PET-OMAD-S (machine-learned potential) gives a neutral Ti vacancy defect (v_Ti) in W6Ti (R-3m, No. 166) (28-atom cell, Ti-rich growth conditions) a defect formation energy of 4.06 eV.
HSE06 predicts that the (1 0 0) facet of AuNi2La2 (Cmmm, No. 65) (film 7.8 angstroms in thickness) has a density of states within about 0.2 eV of the Fermi level of 0.558 states/eV per atom.
HSE06 predicts that the (11-20) surface of VTa2NbC4 (R-3m) (7.7 Å film) has a density of states within about 0.2 eV of the Fermi level of 0.336 states/eV per atom.
PBEsol gives SrIrCoB2 (I-4m2) an elastic constant C33 of 140.6 GPa, an elastic constant C44 of 43.37 GPa, a Poisson's ratio (Hill average) of 0.225, a longitudinal speed of sound in a polycrystal of 4.942 km/s, a transverse speed of sound in a polycrystal of 2.943 km/s and an elastic Debye temperature of 395.9 K.
revTPSS predicts that a neutral Sr vacancy defect (v_Sr) in SnSrNa2I6 (R3, No. 146) (supercell size: 40 atoms) has a calculated widest gap near the Fermi level of 2.663 eV and a calculated gap between filled and empty levels of 0.000 eV.
PBEsol gives the (10-10) facet of GaZnIr (P-62m, No. 189) (film 8.2 angstroms in thickness) a work function of 4.70 eV.
HSE06 predicts that MoW4Ta3 (R3, No. 146) has a density of states within about 0.4 eV of the Fermi level of 0.608 states/eV per atom.
r2SCAN gives a (0001) film of CoRh2 (thickness ≈ 13 Å, indexed as {111} in the underlying cubic cell) (remark: doubtful) a work function of 5.20 eV.
r2SCAN gives neutral antisite P on the vanadium sublattice (P_V) (14-fold site) in V5B2P (I4/mcm, No. 140) (relative to the pure elements, supercell of 32 atoms) a defect formation energy of 3.07 eV.
r²SCAN+rVV10 predicts that the (1 1 0) facet of AlRhRuTi (F-43m, No. 216) (film 8.5 angstroms in thickness) has a density of states within about 0.2 eV of the Fermi level of 0.470 states/eV per atom.
HSEsol predicts that Al27Ir8Ta (R3m, No. 160) (large pair separation) has a density of states within about 0.4 eV of the Fermi level of 0.134 states/eV per atom.
rVV10 predicts that a sheet of Ta2MnS6 (C2/m, No. 12) (1L) has a density of states within about 0.2 eV of the Fermi level of 0.298 states/eV per atom, a spin polarisation near the Fermi level of -61.31 % and a largest spin moment on one atom of 1.458 μB.